compound; space group; system; method; remark; result
amorphous phase of In-Ga-Zn-O with 1:1:2 cation stoichiometry; -; "In atom (bonded to 6 O; 2.44 Å from the defect) at an O vacancy (charge +2; the missing O was bonded to 4 In; nearest metals In at 2.3 Å, In at 2.4 Å, In at 2.4 Å, Zn at 2.8 Å and In at 3.3 Å)"; DFT-r2SCAN; "such values missed their lab check, which had only other elements; a learned potential made the glass; includes a lasting rearrangement of the glass; the sign means little, as η is near 1"; "C_Q(¹¹⁵In) -222 MHz; asymmetry η_Q of the quadrupole coupling tensor 0.93"
wurtzite AlN; P63mc; vacancy of Al next to a vacancy of N, net spin 1 μB at charge +3 and 0 μB at charge +2, in a metastable form at charge +2; HISS; "the spin is unsure; may be a broken-symmetry spin state; the carrier changes its orbital on the way; such barriers missed their lab check, and real ones can be far lower"; "classical barrier for hole capture at charge state +2 (configuration-coordinate diagram) 0.00 eV; nonradiative hole capture barrier in the Marcus approximation, charge state +2 before capture 0.01 eV"
reaction Ru(dmbd)(CO)3* → Ru(CO)3* + dmbd* on Al-terminated RuAl(100) precovered with 14.9 Al per nm²; -; 1.61 nm² cell, dmbd: 2,3-dimethylbutadiene; rev-vdW-DF2; "this method missed its lab check on clean surfaces' barriers; the barrier may be far too high, as the path may not begin at the reactant's lowest pose; the layer is metastable; only an estimate, as no saddle converged; further bonds break past the saddle"; apparent activation barrier, referenced to the gas-phase reactant -0.74 eV
TiN/o-Hf₀.₅Zr₀.₅O₂/TiN stack in short circuit ((001)-oriented Pca2_1 film, N-terminated (111) electrodes); -; 8 cation planes thick, ordered alloy, rock-salt TiN strained to fit the film, abrupt single-domain model, polarization counted from cubic fluorite, with 1/2 O added for each outermost cation at its top interface, polarized away from the top interface, planes counted from the interface that the polarization points away from; r2SCAN+rVV10; "not checked against measurements; an electrode reconstructed"; "mean net Bader charge on the cations of cation layer 1 2.65 e; mean net Bader charge on the cations of cation layer 2 2.67 e; mean net Bader charge on the cations of cation layer 3 2.67 e; mean net Bader charge on the cations of cation layer 4 2.67 e; mean net Bader charge on the cations of cation layer 5 2.67 e; mean net Bader charge on the cations of cation layer 6 2.67 e"
H_Co in CoSi(100) (Co/Si-terminated, site depth 3.0 Å); -; H at the side of the vacancy, vacancy formation included; BEEF-vdW on rescaled rev-vdW-DF2 geometries; the same calculation in rev-vdW-DF2 missed its lab check on pure metals; seg. energy (ref. like site at depth 4.3 Å, negative favors this site) -0.10 eV
elementary step Ir(CH₂CHCH₂)₃* → Ir(CH₂CHCH₂)₂(CH₂CHCH)* + H* on NH-covered Ir(111) with 5.6 preadsorbed NH per nm²; -; surface cell area 1.61 nm²; r2SCAN+rVV10//rev-vdW-DF2; "the same calculation in rev-vdW-DF2 missed its lab check on clean surfaces' barriers; the layer has a lower arrangement that the search missed; the search may have missed a lower arrangement of the layer; the clean surface was searched harder than the layer; it binds differently on the clean surface"; ΔE_a,app (covered − clean), with gas-phase reference states 1.29 eV
bixbyite indium(III) oxide; Ia3̄; Nᵢ, total magnetic moment 1 μB for q = +4 and 0 μB for q = +3, metastable configuration at q = +3; HISS; "the same atoms are lower as another defect; the host also self-traps holes; such barriers missed their lab check, and real ones can be far lower"; "classical barrier for hole capture at charge state +3 (configuration-coordinate diagram) 0.13 eV; nonradiative hole capture barrier in the Marcus approximation, charge state +3 before capture 0.13 eV"
hydroxylated (0001) surface of α-quartz SiO₂ with 9.7 geminal Si-OH groups per nm²; -; "etch step (*O)SiF3 + CH2F2(g) → *OCH2F + SiF4(g) (CH2F2 breaking the last Si-O back bond; once the site has reacted with 1 HF), 1.44 nm² surface cell"; RPBE//r2SCAN+rVV10; not checked against measurements; reaction energy from separated reactants to separated products -0.33 eV
amorphous In-Ga-Zn oxide (In:Ga:Zn = 1:3:2); -; "Zn atom (bonded to 3 O; to 4 O without the defect; 1.84 Å from the defect) at an O vacancy (charge 0; the missing O was bonded to 1 In and 2 Zn; nearest metals Zn at 1.8 Å, In at 1.8 Å, Zn at 1.8 Å, In at 3.4 Å and In at 3.4 Å)"; HSE06 on r2SCAN geometries; "such values missed their lab check; a learned potential made the glass"; nuclear quadrupole coupling constant C_Q of ⁶⁷Zn 14.5 MHz
hydroxylated monoclinic HfO2(-111), with 2.3 terminal OH and 2.3 bridging OH per nm²; -; "band of the scissor of CH2 bonded to two C (mixed with the antisymmetric deformation of CH3 bonded to C; one mode per cell) at the reacting site after the step O-H* + Si(nPr)Cl3 → O-Si(nPr)Cl2* + HCl, 1.3 nm² cell"; rev-vdW-DF2; "such values missed their lab check in r2SCAN+rVV10; the product may have lower forms"; harmonic wavenumber 1435 cm⁻¹
cubic Y2O3; Ia-3; F on O's site next to Si on Y's site, charge -2, C1 symmetry, local vibrational mode: the 2nd highest of 2 found about its light atoms, mainly a stretch of O-Si; DFT-r2SCAN; "its lab check passed, but had no case like this; the structure may be metastable in r2SCAN; may lie within the host's longitudinal optical band"; "harmonic wavenumber 635 cm⁻¹; harmonic frequency with the defect's ²⁸Si replaced by ³⁰Si 633 cm⁻¹"
a shorted capacitor of wurtzite AlN (0001) between IrAl(110) electrodes; -; 8 cation planes thick, CsCl-type IrAl strained to fit the film, abrupt single-domain model, polarized from bottom to top, with one N vacancy in the outermost layer at the top interface, one per 83 Å², neutral cell, planes counted from the interface that the polarization points away from; r2SCAN+rVV10; "not checked against measurements; the electrode is strained by up to 5.8%"; "mean net Bader charge on the cations of cation layer 1 2.39 e; mean net Bader charge on the cations of cation layer 2 2.40 e; mean net Bader charge on the cations of cation layer 3 2.40 e; mean net Bader charge on the cations of cation layer 4 2.40 e; mean net Bader charge on the cations of cation layer 5 2.40 e; mean net Bader charge on the cations of cation layer 6 2.40 e"
the gas-phase ligand exchange ReF6 + AlI3 → ReF5I + AlFI2; -; -; ωB97X-D3(BJ); -; "length of the newly formed Re–I bond in the first product 2.56 Å; MBO of the newly formed Re–I bond in product 1 1.31; Re Hirshfeld charge (first product) 0.77 e; Al-F bond length in the second product (bond formed by the reaction) 1.64 Å; Mayer bond index for the Al-F bond formed in the second product 1.14; q_Hirshfeld(Al) in product 2 0.50 e"
cubic scandia; -; N_O–Hᵢ, most stable configuration of each charge state; DFT-HSE06; "the pair may not be bound; not checked against measurements"; "(0/-2) defect level above the top of the valence band 4.67 eV; pressure coefficient of the (0/-2) charge transition level with respect to the valence band edge 14 meV/GPa; linear pressure coefficient of E_CBM − ε(0/-2) -5 meV/GPa"
SiH₃Cl on NiSi(111) with mixed Ni/Si termination and an iPr-amd precoverage of 1.3 per nm²; -; 1.54 nm² cell, iPr-amd: N,N'-diisopropylacetamidinate; rev-vdW-DF2; an adsorbed state may be short-lived; "total net Bader charge summed over the adsorbate atoms -0.08 e; adsorption-induced work function change 0.33 eV; highest harmonic vibrational frequency of the adsorbate 2199 cm⁻¹"
amorphous In-Zn oxide (In:Zn = 1:1); -; "Zn atom (bonded to 4 O; 2.50 Å from the defect) at interstitial H (charge -1; as a hydroxyl; nearest metals In at 2.2 Å, Zn at 2.3 Å, Zn at 2.3 Å, Zn at 2.5 Å and Zn at 2.8 Å)"; HSE06 on r2SCAN geometries; "such values missed their lab check; a learned potential made the glass; it may ionize in a larger cell; metals trap two of the electrons, and in HSE06 such forms are almost never as stable as charge +1"; nuclear quadrupole coupling constant C_Q of ⁶⁷Zn -18.9 MHz
ferroelectric SBT; -; Fe_Ta; r2SCAN with HSE06 band edges; "less sure for a partly filled d or f shell; a charge may not be stable; the host's gap is unsure; this method missed its lab check"; "(0/-1) defect level above the top of the valence band 1.33 eV; (0/-1) defect level below the bottom of the conduction band 2.44 eV; (-1/-2) defect level above the top of the valence band 1.54 eV; (-1/-2) defect level below the bottom of the conduction band 2.23 eV"
cubic Mo₃Al; Pm3̄n; Zr_Al; optB86b-vdW on r2SCAN geometries; not checked against measurements; solution energy of Zr relative to bulk Zr and bulk Al 1.87 eV
clean (2 × 1) Si(001) surface; -; gain peak (mostly the Si-H stretch of SiH bonded to B, C and two Si) in the infrared difference spectrum (after less before, reacting groups only, field normal to the surface, 20 cm-1 line width) of the step BH3(g) → BH2* + H* (at the two atoms of one dimer (bare Si and bare C)), cell area 2.4 nm²; r2SCAN+rVV10; the product may have lower forms; harmonic wavenumber 2098 cm⁻¹
boron-doped β-Ga₂O₃ (C2/m) at a doping level of 6.3×10²⁰ cm⁻³ (1.67% of the gallium sites); -; charge-neutral periodic doping, site bonded to 4 oxygen atoms, cell fixed to the undoped r2SCAN lattice, dopant site symmetry m, no spin-orbit interaction; DFT-r2SCAN; "not checked against measurements; another form is close in energy, and other methods may prefer it"; "conduction electron group velocity as a fraction of the undoped band's at the filling level for one electron per dopant atom, corrected for folding by the dopant superlattice 0.99; retained spectral weight (unfolded conduction band, at the level for 1 electron/dopant) 98 %; projection of the conduction band onto B atoms at the Fermi energy for one electron per dopant atom 0.2 %; projection of the pristine host conduction band onto the atom the dopant replaces, at the Fermi energy assuming one electron per dopant 0.8 %"
amorphous La2Si2O7; -; reaction Si-O + HF → Si-F + H-O of one molecule with one Si-O bond, at one 1.64 Å bond picked for a low product, with the attacked Si bonded to 4 O, and the leaving O to 1 Si and 2 La at angles of 96° and 108° to the bond, with the molecule beside it, before it reacts; r2SCAN+rVV10; "a learned potential made the glass; other bonds change too"; "Bader charge on the attacked Si atom 3.21 e; net Bader charge on the departing O -1.52 e; Bader charge on the F atom of the molecule -0.81 e; net Bader charge on the transferring H 0.72 e"
Ga-Zn-O in the amorphous phase (Ga:Zn at. ratio 1:2); -; "H atom (neighbours Ga at 1.52 Å (which has 3 O); nearest O at 2.26 and 2.76 Å) at interstitial H (charge -1; as H on metal; nearest metals Ga at 1.5 Å, Ga at 2.6 Å, Zn at 2.9 Å, Zn at 3.0 Å and Ga at 3.1 Å)"; HSE06 on r2SCAN geometries; "such values missed their lab check, which had only other elements; a learned potential made the glass; usually not the lowest form at this charge; includes a lasting rearrangement of the glass"; "²H quadrupole coupling constant C_Q 0.081 MHz; asymmetry η_Q of the quadrupole coupling tensor 0.10"
antiparallel bilayer of H-WTe2 on GaS sliding from AbbA BaB to AbbA CbC stacking; -; stacking sequence read from the bottom up, capital letters denote anions, lattice-matched by strain; rev-vdW-DF2; "not checked against measurements; sensitive to the choice of valence shells"; "interlayer binding energy (in AbbA BaB stacking) 18.89 meV/Å²; ΔE_slide out of AbbA BaB stacking 22.08 meV per unit cell; sliding barrier per area (out of AbbA BaB stacking) 2.007 meV/Å²; sliding barrier (out of AbbA CbC stacking) 7.52 meV per unit cell; peak interlayer shear stress (out of AbbA BaB stacking) 417 MPa"
reaction IrCl(CO)3* → IrCl(CO)2* + CO* on Si-terminated IrSi(011) (axes b < a < c) precovered with 19.1 Ir per nm²; -; surface cell area 1.57 nm²; harmonic transition-state theory on optB88-vdW//rev-vdW-DF2; "the same calculation in rev-vdW-DF2 missed its lab check on clean surfaces' barriers; may be too fast, as any rise to the separated fragments isn't counted"; common logarithm of the reaction probability per molecule striking the surface from the gas at 300 °C 0.0
amorphous phase of In-Ga-Zn-O with 2:1:2 cation stoichiometry; -; "In atom (bonded to 5 O; to 4 O without the defect; 3.89 Å from the defect) at an O vacancy (charge +2; the missing O was bonded to 2 In, 1 Ga and 1 Zn; nearest metals Ga at 1.6 Å, Zn at 2.1 Å, In at 2.6 Å, In at 2.8 Å and Zn at 3.4 Å)"; LAK on r2SCAN geometries; "such values missed their lab check, which had only other elements; a learned potential made the glass"; C_Q(¹¹⁵In) -358 MHz
the reaction Ti(CH3)Cl3* + H* → TiCl3* + CH4* on Si-terminated C54-TiSi2(111) precovered with 17.6 H per nm²; -; 1.36 nm² cell; harmonic transition-state theory on rev-vdW-DF2; "this method missed its lab check on clean surfaces' barriers; the surface itself rearranges; the layer rearranges into a higher form than its reference, and a lower one may exist; it may split as it lands; the layer has a lower arrangement that the search missed; the barrier may be far too high, as the path may not begin at the reactant's lowest pose; the search may have missed a lower arrangement of the layer; may include a further rebuilding of the surface; may be too fast, as any rise to the separated fragments isn't counted"; "200 °C forward rate constant per site at unit coverages, log10(k/s⁻¹) 0.1; 300 °C forward rate constant per site at unit coverages, log10(k/s⁻¹) 2.6; 400 °C forward rate constant per site at unit coverages, log10(k/s⁻¹) 4.3"
N vacancy near the interface of Si₃N₄ on the polar faces of Al₀.₂₅Ga₀.₇₅N; -; 5.0 Å into the amorphous Si3N4 from interface 1, the metal face, (0001), of Al0.25Ga0.75N against Si3N4, at a site bonded to 3 Si, Fermi level at the VBM of Al0.25Ga0.75N, against N2 molecules; DFT-HSE06; "one site in one model; includes a wider rearrangement of the stack; its rebonding leaves an atom further out short of a bond; not checked against measurements"; defect formation energy in charge state +3 -5.36 eV
Mg_ad on free-standing ML 2H-MoTe₂; -; -; DFT-HSE06; not checked against measurements; charge-neutral formation energy, hcp Mg reference 1.39 eV
TiN(100) surface with one Ti atom 0.2 Å below it replaced by Pt; -; -; rev-vdW-DF2; this method missed its lab check on pure metals; "substitution energy of Pt for Ti relative to bulk Pt and bulk Ti 5.46 eV; seg. energy (ref. like site at depth 4.2 Å, negative favors this site) -2.09 eV"
Si_P-doped InAlP₂ (P-4m2) at 6.25% site fraction, 1.4×10²¹ Si/cm³; -; ordered alloy, neutral dopants in a periodic supercell, undoped r2SCAN lattice parameters, without SOC; DFT-r2SCAN; not checked against measurements; "ΔE on doping of the lowest split VBM level -0.384 eV; spectral weight of the lowest sublevel of the split valence band edge 12 %; energy of the second-lowest VBM-derived level in the doped crystal relative to the undoped VBM 0.229 eV; spectral weight carried by the second-lowest component of the split valence band maximum 42 %; shift of the third-lowest valence-band-edge sublevel upon doping 0.364 eV; percentage spectral weight of the third-lowest split VBM level 37 %"
amorphous TiO2; -; reaction Ti-O + HCl → Ti-Cl + H-O of one molecule with one Ti-O bond, at one 2.03 Å bond picked as typical, with the attacked Ti bonded to 6 O, and the leaving O to 3 Ti at angles of 107° and 118° to the bond, in the product; r2SCAN+rVV10; "a learned potential made the glass; other bonds change too; the molecule splits at another bond first"; "Ti···O separation of the attacked centre and the leaving atom 3.04 Å; d(Ti–Cl) between the attacked atom and the Cl from the molecule 2.50 Å; distance between the Cl of the molecule and the transferred H 3.27 Å; distance of the transferred hydrogen atom from the leaving oxygen atom 0.99 Å"
amorphous InGaZnO4 of low density (5.24 g/cm³); -; "In atom (bonded to 6 O; 3.94 Å from the defect) at an O vacancy with one H 2.5 Å away (charge -1; as H on metal; the missing O was bonded to 1 In and 2 Zn; the metals nearest to the vacant site are Zn at 1.2 Å, In at 1.9 Å, Zn at 2.8 Å, Ga at 3.1 Å and Ga at 3.4 Å)"; LAK on r2SCAN geometries; "such values missed their lab check, which had only other elements; a learned potential made the glass; metals trap two of the electrons, and in HSE06 such forms are almost never as stable as charge +1"; C_Q(¹¹⁵In) -332 MHz